Simulation summary

Crystal & Symmetry & Case & Theory & Remark & Result \\
\hline
nowackiite (Cu6Zn3As4S12) & - & (01-12)-oriented surface, AsS-terminated, with AsS and Cu beneath & r²SCAN & - & work function 5.15 eV \\
MgZnSi2As4 & I-4 & (101)-oriented surface, terminated by a half layer of As, with Mg beneath, from the bulk band edges & HSE06 & - & ionization energy 4.85 eV \\
RbSb2 & C2/m & Sb-site Ge (GeSb), site 4i at 0.1 0 0.61 & r2SCAN+rVV10 with HSE06 band edges & - & transition level above valence band (0/-1) 0.13 eV; transition level below conduction band (0/-1) 0.75 eV \\
In2TeSe2 & I4_1md & Te-site N (NTe), in the growth that favours it most & r2SCAN+rVV10 with HSE06 band edges & - & formation energy with Fermi level in mid gap 4.09 eV \\
Sc3Mn3Al7Si5 & P6_3/mmc & (0001)-oriented surface, terminated by 3 Al, with Si beneath and, on the other side, Sc3AlSi3-terminated, with 3 Al beneath & r²SCAN & - & mean surface energy 1.66 J/m²; mean tensile surface stress averaged over directions 0.9 N/m \\
Mg2TaN3 & C2/m & N-site S (SN), site 8j at 0.25 0.17 0.27 & r2SCAN with HSE06 band edges & - & transition level above valence band (+1/0) 2.13 eV; transition level below conduction band (+1/0) 0.00 eV \\
Y3MgAgAu2Ga2 & Amm2 & (010) surface, ending in Ga over Au and, on the other side, ending in YMgAg over Ga & r²SCAN & - & mean surface energy 1.36 J/m²; mean tensile surface stress averaged over directions 1.0 N/m \\
LuAgPb & P-62m & (11-21)-oriented surface, terminated by 2 Pb, with 2 Lu beneath & r²SCAN & - & work function 4.14 eV \\
CaTe2O5 & P2_1/c & Ca-site La (LaCa) & r2SCAN with HSE06 band edges & - & unpaired electrons (charge +1) 0.00; unpaired electrons (charge 0) 1; unpaired electrons (charge -1) 0.00 \\
MgSiPAs & I-42d & randomly substituted solid solution & HSE06 & - & computed band gap 1.85 eV \\
Sr5Mo2N7 & P-1 & Mo-site vacancy (VMo), site 2i at 0.38 0.79 0.41 & r2SCAN with HSE06 band edges & - & unpaired electrons (charge 0) 0.00; unpaired electrons (charge -1) 1; unpaired electrons (charge -2) 0.00; unpaired electrons (charge -3) 1 \\
SiSe2 & P2_1/c & Si-site Al (AlSi), site 4e at 0.36 0.2 0.36, in the growth that favours it most & r2SCAN+rVV10 with HSE06 band edges & further charges may be stable & formation energy with Fermi level at valence band top (charge 0) 0.75 eV; formation energy with Fermi level at valence band top (charge -1) 1.62 eV \\
β-Si3N4 & - & C_i migration, q = -2 & RPA+ on HSE06's orbitals & this method missed its lab check & migration barrier (along [0 0 1]) 1.68 eV \\
Ge0.75Pt0.25O2 & P4_2/mnm & randomly substituted solid solution & r²SCAN & - & volume 9.7 Å³ per atom \\
Y3Au3Bi4 & I-43d & Mg on Y's site & r2SCAN+rVV10 with HSE06 band edges & - & transition level above valence band (0/-1) 0.01 eV; transition level below conduction band (0/-1) 0.74 eV \\
Rh3PdIn4 & R-3m & (11-20)-oriented surface, Rh3PdIn4-terminated, with Rh3PdIn4 beneath & r²SCAN & - & surface energy 1.03 J/m² \\
Co3GaC & Pm-3m & neutral C-site vacancy (VC), C-rich & r²SCAN & - & unrelaxed formation energy 0.43 eV; change of net moment -1.8 μB \\
Sc2GeSe4 & Fd-3m & Se vacancy, in the growth that favours it most & r2SCAN+rVV10 with HSE06 band edges & - & formation energy with Fermi level at valence band top (charge +2) 1.76 eV; formation energy with Fermi level at valence band top (charge +1) 2.93 eV; formation energy with Fermi level at valence band top (charge 0) 4.15 eV \\
Sr3ZnPtO6 & R-3c & neutral Pt-site vacancy (VPt), Pt-rich & r²SCAN & - & formation energy 4.85 eV \\
Cu2Ga2SeS3 & C2 & Se-site N (NSe), in the growth that favours it most & r2SCAN with HSE06 band edges & - & formation energy with Fermi level in mid gap 1.74 eV \\
chalcopyrite GaAlAs2 & - & Ga antisite on the Al site (GaAl), in the growth that favours it most & r2SCAN with HSE06 band edges & - & formation energy with Fermi level at valence band top (charge 0) -0.01 eV \\
Y6TeO12 & R-3 & Te interstitial (Te_i), in the growth that favours it most & r2SCAN with HSE06 band edges & further charges may be stable & formation energy with Fermi level at valence band top (charge +6) -5.75 eV; formation energy with Fermi level at valence band top (charge +5) -3.94 eV; formation energy with Fermi level at valence band top (charge +4) -3.32 eV; formation energy with Fermi level at valence band top (charge +3) -0.82 eV; formation energy with Fermi level at valence band top (charge +2) 1.02 eV \\
HfZrO4 & P-4m2 & (102) surface, ending in half a plane of O over half a plane of O and Hf, from the bulk band edges & r²SCAN & - & ionization energy 8.30 eV \\
Ba2GeAs2 & P2_1/c & (11-1)-oriented surface, As-terminated, with Ba beneath, from the bulk band edges & HSE06 & - & ionization energy 3.20 eV \\